Formula & Space group & Theory & Remark & Result \\
\hline
Bi₂Mg₂S₄IBr & Cm, #8 & r²SCAN & - & highest Γ-point phonon frequency of the simulation cell 311.9 cm-1; alloy formation enthalpy from the C2/m parent compounds MgBiS₂Br and MgBiS₂I -2.603 meV per atom \\
CuGe₄S₂Se₃ & R3m, #160 & GGA-PBEsol & - & N(E) within ~0.2 eV of E_F 0.339 states/eV per atom \\
MgGeN₂ & R3̄m, #166 & GGA-PBEsol & - & C44 130.7 GPa; highest Γ-point phonon frequency of the simulation cell 669.7 cm-1; VRH Poisson's ratio 0.193; longitudinal wave velocity of the polycrystalline aggregate 8.556 km s⁻¹; polycrystalline shear wave velocity 5.275 km s⁻¹; Debye temperature from elastic constants 818.9 K \\
YLaSbN₂ & I4mm, #107 & GGA-PBEsol & - & cell volume per atom 20.4 Å³ per atom \\
Li₃NaK₄S₂Se₂ & Fmm2, #42 & r²SCAN & doubtful & hole effective mass (harmonic mean over directions) 1.280 m_e \\
GaSc₂Mg & P4/mmm, #123 & r²SCAN & doubtful & basal-plane ρ_e-ph at 300 K 38.90 uOhm cm; phonon contribution to the c-axis resistivity at 300 K 29.58 uOhm cm; electron-phonon coupling strength λ 0.301; electron mean free path λ (300 K) 4.608 nm \\
Nb₂SrBa₂O₈ & R3̄m, #166 & r²SCAN & - & formation energy -3.14 eV atom⁻¹ \\
SnMgS₂ & P6₃mc, #186 & r2SCAN+rVV10 & without LO-TO splitting & highest-frequency Γ mode without LO–TO splitting 378 cm-1 \\